Calculated properties

formula & symmetry & system & theory & remark & result \\
\hline
MoCl5 adsorbed on Si-terminated Mo3Si(110) precovered with 3.0 N(CH3)2 per nm² & - & 1.35 nm² cell & rev-vdW-DF2 & the layer rearranges into a higher form than its reference, and a lower one may exist & nearest surface Si distance from adsorbate Mo 2.72 Å; shortest bond between an Mo atom of the adsorbate and an Mo atom of the surface 2.80 Å; nearest surface Si distance from adsorbate Cl 2.29 Å; nearest surface Mo distance from adsorbate Cl 2.55 Å; longest molybdenum-chlorine bond length in the adsorbate 2.49 Å \\
clean Si(111)-2×2 with adatoms & - & band of the rock of AsH2 bonded to Si (one mode per cell) at the reacting site after the step AsH3(g) → AsH2* + H* (at an adatom and the nearest rest atom (bare Si and bare Si)), 1.5 nm² cell & r²SCAN+rVV10 & the product may have lower forms & harmonic wavenumber 602 1/cm; ν̃_harm with H replaced by ²H 438 1/cm \\
zircon-type HfSiO$_{4}$ & - & H at an interstitial site neighboring antisite Si on the Hf sublattice, charge -1, atom: O with 1 Si at 1.58 Å and 1 Hf at 2.06 Å, 1.8 Å from the defect & PBEsol ΔSCF on r²SCAN geometries & such values missed their lab check & change in oxygen 1s binding energy from its perfect-crystal value -1.55 eV \\
aqueous SiF$_{3}$-C(SiH$_{3}$)$_{3}$ + HF$_{2}$⁻ reaction (Si-C bond broken, SiC or SiCO cluster model) & - & 3 extra explicit H2O, [etchant] = 1 M, associative pathway & ωB97M-V/SMD//B3LYP-D4 & this method missed its lab check; no saddle was found, so a constrained structure stands in for it & E$_{el}$(TS1, Si-F formation) − E$_{el}$(separated reactants) -19.7 kJ/mol; electronic energy of the silicon–carbon bond cleavage transition state (TS3) referenced to the infinitely separated reactants 16.7 kJ/mol \\
interstitial H near the HfO$_{2}$/GaN(0001) interface & - & 2.5 Å into the GaN from interface 1, the Ga face, (0001), of GaN against HfO2, bonded to 1 N at charge +1, bonded to 3 Ga at charge -1, Fermi level at the VBM of GaN, against H2 molecules & r2SCAN & one site in one model; not checked against measurements & formation energy, charge state +1 -0.22 eV; formation energy, charge state 0 2.89 eV; formation energy, charge state -1 4.25 eV \\
monoclinic ZrO$_{2}$ & P2$_{1}$/c, No. 14 & substitutional Ti on the Zr site neighboring substitutional F on the O site, charge 0, spin 1/2, on the O site with 3 Zr at a mean 2.09 Å, about C1 symmetry, nucleus: O with 1 Ti at 2.08 Å and 3 Zr at 2.14 to 2.24 Å, 2.08 Å from the atom with the most spin & HSE06 & the sign means little, as η is near 1 & quadrupolar coupling constant χ of oxygen-17 -0.77 MHz; quadrupole asymmetry parameter 0.94 \\
AlP (space group F-43m) doped with S to 1.5×10²¹ cm⁻³ (6.25% substitution of P) & - & periodically doped with neutral impurities, r2SCAN cell parameters from before doping, excluding SOC & LAK on r²SCAN geometries & the same calculation in HSE06 missed its lab check & height of the Fermi level above the valence band top 2.914 eV; electron effective mass from the plasma frequency 0.481 mₑ; bare plasma frequency ω$_{p}$ 2.09 eV \\
reaction Rh(EtCp)(cod)* → Rh(cod)* + (EtCp)* on Rh(211) precovered with 1.1 (EtCp) per nm² & - & 1.78 nm² cell, cod: 1,5-cyclooctadiene & rev-vdW-DF2 & this method missed its lab check on clean surfaces' barriers; an adsorbate's ring lies on the surface, and has nearly left its metal & activation barrier relative to the adsorbed reactant 0.18 eV \\
InGaZnO$_{4}$ & P2/m, No. 10 & antisite Zn on the Ga sublattice neighboring substitutional N on the O site, with an ordered cation distribution, O site with local environment 2 Ga + 2 Zn, mean neighbour distance 1.99 Å, net spin moment 2 μB when the charge is +2 and 1 μB when it is +1, in a metastable geometry when it is +2 & r2SCAN & one charge is never the lowest (negative U); such energies were too low in their lab check & E$_{em}$ for electron capture at q = +2 (vertical, if radiative) 0.37 eV; vertical photoionization energy for hole emission from charge state +2 1.42 eV \\
cluster of 6 silver atoms on the tungsten (110) surface with half a monolayer of oxygen ordered (2×1) in threefold hollow sites & - & without surface reaction & PBEsol & the same calculation in r2SCAN+rVV10 missed its lab check; a larger cell may hold a lower, longer shape; the flat form isn't level & energy of the heaped or upright form relative to the flat-lying form -0.05 eV \\
structurally rearranged fluorine-bearing amorphous Al$_{2}$O$_{3}$ that has adsorbed 5.4 HF molecules per square nanometer & - & 1.11 nm² surface cell & r²SCAN+rVV10 & a rebuilt layer, which a real surface needn't reach; one patch of a glass that a learned potential made & ΔV$_{vac}$ relative to the unmodified surface, referenced to the bulk-like potential in the slab interior -1.07 eV \\
reaction Cu(iPr-amd)* → Cu* + iPr-amd* on Al-terminated θ-CuAl2(001) precovered with 2.7 CH3CH(CH2)CH3 per nm² & - & 1.83 nm² cell, iPr-amd: N,N'-diisopropylacetamidinate & harmonic transition-state theory on r²SCAN+rVV10//rev-vdW-DF2 & the same calculation in rev-vdW-DF2 missed its lab check on clean surfaces' barriers; the surface itself rearranges; counts from the reactant's rearranged layer; the search may have missed a lower arrangement of the layer; may be too fast, as any rise to the separated fragments isn't counted & common logarithm of the reaction probability per surface collision from the gas phase at 300 °C, layer blocking not included 0.0 \\
thermal ALD of Ti5Si3 on Si/Ti-terminated Ti5Si3(0001) from Ti(N(CH3)2)2Cl2, then SiH3CH3 & - & doses: 10 Pa for 2 s then 100 Pa for 10 s, with 5 s purges & a mean-field microkinetic model on RPBE//rev-vdW-DF2 (worse than guessing on published processes) & this model missed its lab check; growth from the precursor alone may be false; the model has no sink for the precursor's carbon, so any that stays limits growth; saturation is unsure, as dense layers rebuild the surface; no growth of Ti5Si3, with solid TiH2 favoured; that may be false, as this functional puts deposition too far uphill & net GPC (Si, 100 °C) 0.00 atoms/nm²; net GPC (Ti, 100 °C) 0.00 atoms/nm² \\
first-formed intermediate in the aqueous reaction of HF with the InP model cluster In(OH)$_{2}$(H$_{2}$O)-PH$_{2}$ that cleaves the indium–phosphorus bond & - & 4 further explicit waters, etchant at 1 mol/L, a path on which the metal first binds the new group; at this point: with the bond whole and no new group other than water on the metal & B3LYP-D4/C-PCM & - & In–P distance to the leaving group 2.727 Å \\
amorphous InGaO_x (In/Ga = 1/5) & - & O atom (bonded to 1 In and 2 Ga; 3.13 Å from the defect) at interstitial H (charge -1; as a hydroxyl; nearest metals Ga at 2.5 Å, In at 2.7 Å, Ga at 2.7 Å, Ga at 2.9 Å and Ga at 2.9 Å) & LAK on r²SCAN geometries & such values missed their lab check; a learned potential made the glass; metals trap two of the electrons, and in HSE06 such forms are almost never as stable as charge +1 & ¹⁷O C_Q 4.81 MHz \\
amorphous In-Ga oxide (In:Ga = 3:1) & - & O atom (bonded to 3 In and 1 Ga; 2.62 Å from the defect) at an O vacancy holding two H (charge +2; as one H on metal and a hydroxyl; the missing O was bonded to 3 In and 1 Ga; nearest metals In at 2.1 Å, Ga at 2.2 Å, In at 2.2 Å, In at 2.5 Å and In at 3.4 Å) & HSE06 on r²SCAN geometries & such values missed their lab check; a learned potential made the glass & ¹⁷O C_Q -2.40 MHz \\